DFT results

Calculations on Ba-doped, O-deficient tetragonal HfO2 (P42/nmc) with Ba on 3.12% of cation sites and compensating vacancies on 1.56% of O sites (clamped to the polar phase's (001) plane at -1% biaxial strain, in its own lowest orientation, one quasi-random Hf31BaO63 cell) with r2SCAN+rVV10 (remark: the tetragonal cell is distorted, and is tetragonal only on average) yield an effective coordination number (ECN) of Ba of 8.4, a mean bond distance of Ba to its bonded neighbours of 2.619 Å, an effective coordination number (ECN) of Hf of 6.7, a mean bond distance of Hf to its bonded neighbours of 2.132 Å, an effective coordination number (ECN) of O of 3.3 and a mean bond distance of O to its bonded neighbours of 2.136 Å.

With r2SCAN+rVV10, we obtain for Ruddlesden-Popper Sr3Ti2O7 with 2 Ba for Sr in 2 formula units (lowest arrangement found, stress-free, space group I4/mmm) (remark: not checked against measurements) an ECN of Ba of 12.0, a maximum barium offset with respect to its site in the ideal structure of 0.00 Å, an average Ti–ligand bond length of 1.970 Å, a shortest Ti bond length of 1.930 Å, an ECN of Ti of 5.9 and a maximum titanium offset with respect to its site in the ideal structure of 0.09 Å.

Calculations on a (110)-oriented rock-salt SrO/BaO superlattice (2 and 2 cation planes in turn, stress-free, space group Pmmn) with r2SCAN+rVV10 (remark: not checked against measurements) yield an ECN of Ba of 5.9, a maximum barium offset with respect to its site in the ideal structure of 0.04 Å and a maximum oxygen offset with respect to its site in the ideal structure of 0.15 Å.

With r2SCAN+rVV10, we obtain for Ba-doped, O-deficient tetragonal ZrO2 (P42/nmc) with Ba on 6.25% of cation sites and compensating vacancies on 3.12% of O sites (clamped to the polar phase's (111) plane at 0% biaxial strain, in its own lowest orientation, one quasi-random Zr30Ba2O62 cell) (remark: the tetragonal cell is distorted, and is tetragonal only on average) an effective coordination number (ECN) of Ba of 8.1, a mean bond distance of Ba to its bonded neighbours of 2.634 Å, an effective coordination number (ECN) of Zr of 6.7, a mean bond distance of Zr to its bonded neighbours of 2.153 Å, an effective coordination number (ECN) of O of 3.3 and a mean bond distance of O to its bonded neighbours of 2.157 Å.